Crystal; Symmetry; Theory; Remark; Highest phonon wavenumber at q = 0 (without LO–TO splitting) [cm⁻¹]
monoclinic MgKPO4; P21/c, No. 14; r2SCAN meta-GGA; without LO-TO splitting; 1148
NiZn13; C2/m; MACE-MPA-0 (machine-learned potential); without LO-TO splitting; 206
Mg2CuF8; C2/m; SevenNet-0 (machine-learned potential); without LO-TO splitting; 457
tetragonal CuCo2; I4/mcm, No. 140; MACE-MPA-0 (machine-learned potential); without LO-TO splitting; 370